First-principles data

r2SCAN+rVV10 predicts that monoclinic Ge₂WO₅ (P2₁/c, no. 14) has a calculated band gap of 2.47 eV.

GW (G₀W₀@r2SCAN) gives monoclinic Na₂Ti₆O₁₃ (sodium hexatitanate) (C2/m, no. 12) (start: r²SCAN) a calculated band gap of 4.96 eV. When it is measured, the band gap is 3.5 eV (powder).

r2SCAN gives orthorhombic YPt₂Si (Pnma, no. 62) a calculated band gap of 0.00 eV.

HSE06 gives hydrogen bromide phase III a calculated band gap of 5.91 eV.

HSE06 predicts that ZnSiAsP (Cc) has a calculated band gap of 1.79 eV.

HSE06 gives rhombohedral NaInO₂ (sodium indate) (R-3m, no. 166) a calculated band gap of 3.59 eV. Experiment gives NaInO2 (R-3m) a band gap of 3.9 eV (powder).

HSE06 predicts that monoclinic Pr₂MgGeO₆ (P2₁/c, no. 14) (remark: 4f levels left out) has a calculated band gap of 6.21 eV.

r2SCAN+rVV10 predicts that orthorhombic BiCuS (Pnma, no. 62) (remark: without spin-orbit coupling) has a calculated band gap of 0.00 eV.

HSE06 predicts that cubic Ba₂ScUO₆ (Fm-3m, no. 225) has a calculated band gap of 4.02 eV.

HSE06 gives trigonal LaRhSbO₆ (P312, no. 149) a calculated band gap of 1.71 eV.

an optimally tuned hybrid with spin-orbit coupling gives orthorhombic Sr₃AlAs₃ (Cmce, no. 64) a calculated band gap of 1.83 eV.

PBEsol gives cubic Nb₃Cr₃N (Fd-3m, no. 227) a calculated band gap of 0.00 eV.

HSE06 gives Na2Ti3O7 (P21/m) a calculated band gap of 4.81 eV. Measurements on Na2Ti3O7 (P21/m) find an optical gap of 3.7 eV (pristine, undoped, UV-vis diffuse reflectance).

an optimally tuned hybrid with spin-orbit coupling gives monoclinic LaYO₂(O₂) (Cm, no. 8) a calculated band gap of 6.66 eV.

r2SCAN+U gives monoclinic GaV₃O₉ (C2/m, no. 12) a calculated band gap of 1.10 eV.

evGW0 predicts that trigonal Sr₃MgTa₂O₉ (strontium magnesium tantalate) (P-3m1, no. 164) has a calculated band gap of 5.87 eV.